Calculated properties

| Formula | Case | Method | Remark | Stable charge across the gap of amorphous InGa3Zn2O8 [e] |
|---|---|---|---|---|
| In_i point defect near the interface of a-Al2O3 on a-InGa3Zn2O8 | 3.8 Å into the amorphous InGa3Zn2O8 from interface 1, bonded to 5 O at charge +3 | HISS | one site in one model; shallow levels aren't counted; includes a wider rearrangement of the stack; the defect moves or rebonds away from this site | 3 |
| tin substituting for gallium near the interface of amorphous HfO2 on amorphous InGa3Zn2O8 | a-InGa3Zn2O8 side, 6.3 Å from interface 1, site with 5 O nearest neighbors | TASK | one site in one model; shallow levels aren't counted | 1 |